Simulation summary

r2SCAN molecular dynamics predicts that one impact of a neutral 25 eV Ar atom on amorphous SiO$_2$ surface with a free OH density of 1.4 nm⁻² (incident along the normal, on a line that passes 1.52 Å from O 3.6 Å below the top and 1.12 Å from O 6.3 Å below the top, slab at 0 K) (remark: not checked against measurements; one trajectory, not a mean; a learned potential made the glass) has a number of broken bonds remaining in the slab of 0.00.
r2SCAN molecular dynamics predicts that one impact of a neutral 15 eV He atom on adsorbate-free W(100) (incident along the normal, on a line that passes 1.41 Å from W at the top and 1.74 Å from W at the top, slab at 0 K) (remark: not checked against measurements; one trajectory, not a mean) has a number of broken bonds remaining in the slab of 0.00.
r2SCAN molecular dynamics predicts that one impact of a neutral 25 eV O atom on adsorbate-free Cu(111) (arriving at 90° to the surface plane, directed at a point 0.1 Å from the highest copper atom, line of approach 0.10 Å from top Cu and 1.36 Å from Cu 2.1 Å down from the top, target at 0 K) (remark: not checked against measurements; one trajectory, not a mean) has a number of broken bonds remaining in the slab of 0.00.
RPBE molecular dynamics gives one impact of a neutral 30 eV Ar atom on graphite(0001) surface (incident along the normal, aimed at a point 0.1 Å from the middle of the widest gap between the top atoms, on a line that passes 1.32 Å from C at the top and 1.36 Å from C at the top, slab at 0 K) (remark: not checked against measurements; the slab relaxed to another structure in this functional; one trajectory, not a mean) a number of broken bonds remaining in the slab of 0.00.
PBEsol molecular dynamics gives one impact of a neutral 25 eV Ar atom on clean monoclinic HfO$_2$($\bar{1}$11) surface (incident along the normal, aimed at a point 0.1 Å from the highest Hf atom, on a line that passes 1.69 Å from O at the top and 0.10 Å from Hf 0.9 Å below the top, slab at 0 K) (remark: not checked against measurements; one trajectory, not a mean) a number of broken bonds remaining in the slab of 0.00.
r2SCAN molecular dynamics predicts that one impact of a neutral 25 eV Cl atom on adsorbate-free Mo(110) (incident along the normal, on a line that passes 0.87 Å from Mo at the top and 0.84 Å from Mo 2.1 Å below the top, slab at 0 K) (remark: not checked against measurements; one trajectory, not a mean) has a number of broken bonds remaining in the slab of 0.00.
r2SCAN molecular dynamics gives one impact of a neutral 6.8 eV Xe atom on adsorbate-free Pt(111) (approach at 45° from perpendicular, extrapolated incoming path passing two first-layer Pt atoms at 1.69 and 0.41 Å, target temperature 0 K) (remark: not checked against measurements; one trajectory, not a mean) a number of broken bonds remaining in the slab of 0.00.
r2SCAN molecular dynamics gives one impact of a neutral 15 eV Ar atom on bare Ru(0001) (incident along the normal, aimed at a point 0.1 Å from the middle of the widest gap between the top atoms, on a line that passes 1.46 Å from Ru at the top and 1.58 Å from Ru at the top, slab at 0 K) (remark: not checked against measurements; one trajectory, not a mean) a number of broken bonds remaining in the slab of 0.00.
PBEsol molecular dynamics predicts that one impact of a neutral 25 eV H atom on single-layer MoS$_2$ nanosheet (incident along the normal, on a line that passes 1.44 Å from S at the top and 1.89 Å from S at the top, slab at 0 K) (remark: not checked against measurements; one trajectory, not a mean) has a number of broken bonds remaining in the slab of 0.00.
r2SCAN molecular dynamics predicts that one impact of a neutral 25 eV Ar atom on initially clean Si(100)-p(2×2) buckled-dimer surface with Cl at a coverage of 10.2 × 10¹⁴ cm⁻² (incident along the normal, aimed at a point 0.1 Å from the middle of the widest gap between the top atoms, on a line that passes 0.29 Å from Cl 1.1 Å below the top and 0.60 Å from Si 3.0 Å below the top, slab at 0 K) (remark: not checked against measurements; one trajectory, not a mean) has a number of the slab's bonds left broken (between the atoms that remain, after relaxing) of 2 and a number of new bonds in the slab (between the atoms that remain, after relaxing) of 2.
PBEsol molecular dynamics predicts that one impact of a neutral 15 eV Ar atom on rearranged form of amorphous Si3N4 with NH2 and NH (incident along the normal, aimed at a point 0.1 Å from the middle of the widest gap between the top atoms, on a line that passes 1.87 Å from H 2.1 Å below the top and 0.54 Å from N 3.1 Å below the top, slab at 0 K) (remark: not checked against measurements; one trajectory, not a mean; a learned potential made the glass) has a number of broken bonds remaining in the slab of 0.00.